transition-state theory on optB88-vdW//r2SCAN+rVV10 predicts that the reaction Ru(acac)3 → C15H20O6Ru* + H* (by C-H scission; Ru(acac)3 = tris(acetylacetonato)ruthenium) at a full inhibitor layer of bis(dimethylamino)dimethylsilane (bound by SiMe2(NMe2)2 → SiC6H17N2* + ½ H2; 1.9 per nm²) on clean Ru(0001) surface (1.57 nm² cell, gas at 10 Pa) (remark: not checked against measurements; assumes that the H is carried off; with estimated vibrations) has a log10 of the site-normalized net reaction rate in s⁻¹ at 150 °C, with competing channels neglected of 1.0, a log10 of the site-normalized net reaction rate in s⁻¹ at 250 °C, with competing channels neglected of -0.2 and a log10 of the site-normalized net reaction rate in s⁻¹ at 350 °C, with competing channels neglected of -1.2. transition-state theory on rev-vdW-DF2//r2SCAN+rVV10 predicts that the reaction MoCl5 → MoCl4* + Cl* on OH-terminated monoclinic HfO2(-111) (2.3 terminal and 2.3 bridging OH nm⁻²) (1.31 nm² cell, gas at 10 Pa) (remark: this method missed its lab check on sticking probabilities; a higher saddle may lie on the way; an unconfirmed saddle; from a constrained structure, not a true saddle; includes a rearrangement of the surface; other bonds change too; the product can fall back, so it assumes a further step that takes 1 s; the saddle covers only part of the step; the saddle may be that of another motion) has a log10 of the site-normalized net reaction rate in s⁻¹ at 150 °C, with competing channels neglected of 3.9, a log10 of the site-normalized net reaction rate in s⁻¹ at 250 °C, with competing channels neglected of 3.2, a log10 of the site-normalized net reaction rate in s⁻¹ at 350 °C, with competing channels neglected of 2.6 and a log10 of the site-normalized net reaction rate in s⁻¹ at 450 °C, with competing channels neglected of 2.2. transition-state theory on r2SCAN+rVV10 predicts that the reaction LaCp3 → C15H14La* + H* (by C-H scission; LaCp3 = tris(cyclopentadienyl)lanthanum) at a full inhibitor layer of aniline (bound by aniline → C6H6N* + ½ H2; 2.7 per nm²) on bare W(110) (1.48 nm² cell, gas at 10 Pa) (remark: not checked against measurements; an unconfirmed saddle; assumes that the H is carried off; the inhibitors move aside, over an unknown barrier; with estimated vibrations) has a log10 of the site-normalized net reaction rate in s⁻¹ at 150 °C, with competing channels neglected of -2.5, a log10 of the site-normalized net reaction rate in s⁻¹ at 250 °C, with competing channels neglected of -1.6 and a log10 of the site-normalized net reaction rate in s⁻¹ at 350 °C, with competing channels neglected of -1.7. transition-state theory on rev-vdW-DF2//r2SCAN+rVV10 gives the reaction O-H* + Ru(EtCp)2 → O-Ru(EtCp)* + EtCpH (Ru(EtCp)2 = bis(ethylcyclopentadienyl)ruthenium) at a full inhibitor layer of benzoic acid (bound by PhCOOH + OH* → C7H5O2* + H2O; 3.4 per nm²), less one molecule per cell, on amorphous SiO2 with 4.1 OH per 100 Å² of surface (1.45 nm² cell, gas at 10 Pa) (remark: not checked against measurements; one patch of a glass that a learned potential made; the slab has a lower form; with estimated vibrations) a log10 of the site-normalized net reaction rate in s⁻¹ at 150 °C, with competing channels neglected of -35.6, a log10 of the site-normalized net reaction rate in s⁻¹ at 250 °C, with competing channels neglected of -29.4 and a log10 of the site-normalized net reaction rate in s⁻¹ at 350 °C, with competing channels neglected of -25.2.